Computed values

- As3 Ga1 In3 P1 (010) surface [Cm, #8], 8.4 Å film: hybrid DFT (HSE06) ionisation energy 5.43 eV
- Ce2 N2 Se1 (11-20) surface [P-3m1, #164], 3.9 Å film: DFT (PBEsol) ionisation energy 4.38 eV
- Be1 C1 N2 (110) surface [I-42d, #122], 13.6 Å film: DFT-LDA ionisation energy 6.61 eV
- Cd3 S1 Se2 (10-10) surface [P63mc, #186], 7.3 Å film: HSEsol ionisation energy 6.30 eV
- La2 Ni1 Pd1 Sb2 (11-20) surface [P-6m2, #187], 6.7 Å film: vdW-DF2 ionisation energy 4.12 eV
- In3 N1 P2 (110) surface [Cmc21, #36], 11.5 Å film: DFT (r2SCAN) ionisation energy 5.40 eV
- cubic magnesium silicide (111) surface, 14.6 Å film: DFT (r2SCAN) ionisation energy 3.35 eV
- Ag1 Cl6 Rb2 Rh1, slab model of the (10-10) surface, about 12 Å thick (on the ordered crystal's own axes), with Cs for the outermost Rb: mBEEF ionisation energy 5.17 eV
- Ge1 K1 Te3 (001) surface [P-1, #2], 19.6 Å film: DFT (r2SCAN) ionisation energy 3.74 eV
- TlO4Br [Pnma], (001) surface, 7.6 Å film: MS0 ionisation energy 7.84 eV
- Ba2GaSnAs [P21/m], (010) surface, 9.2 Å film: DFT (r2SCAN) ionisation energy 3.17 eV
- NaLuPo2 [R-3m], (11-20) surface, 6.6 Å film: PBEsol+D3 ionisation energy 3.97 eV
- Ag1 Cs3 K2 Sb2 (11-20) surface [R-3m, #166], 9.3 Å film: optPBE-vdW ionisation energy 2.83 eV
- cadmium sulfide (010) surface [Pmmn, #59], 19.1 Å film: DFT-LDA ionisation energy 6.07 eV [experiment: CdS (phase not stated): ionisation energy 7.26 eV (photothreshold)]
- lanthanum vanadite, slab model of the (100) surface, about 8 Å thick: hybrid DFT (HSE06) (remark: not the ground state) ionisation energy 4.39 eV
- potassium cyanide (010) surface [Cc, #9], 6.5 Å film: hybrid DFT (HSE06) ionisation energy 6.96 eV
- SrCu2SiS4 [I-42m], (100) surface, 6.1 Å film: HSE03 ionisation energy 5.59 eV
- Cl2 Pt1 S2 [C2/m, #12], freestanding sheet, 3 layers: rVV10 ionisation energy 7.03 eV
- Bi1 Rh1 Se1 (001) surface [P213, #198], 9.4 Å film: MS1 ionisation energy 4.60 eV
- Al1 Cr1 F6 (11-20) surface [R-3, #148], 7.4 Å film: r2SCAN+rVV10 ionisation energy 8.43 eV
- CuPtBiS3 [P212121], (001) surface, 18.7 Å film: HISS ionisation energy 5.91 eV
- Ca1 F4 Mg1 (001) surface [C2/c, #15], 7.8 Å film: DFT (PBEsol) ionisation energy 7.53 eV
- ordered Hg0.75Zn0.25S (010) surface [Cm, #8], 8.1 Å film: HISS+SOC ionisation energy 6.58 eV
- Br2 Li5 N1 (010) surface [Immm, #71], 9.0 Å film: DFT (PBEsol) ionisation energy 2.97 eV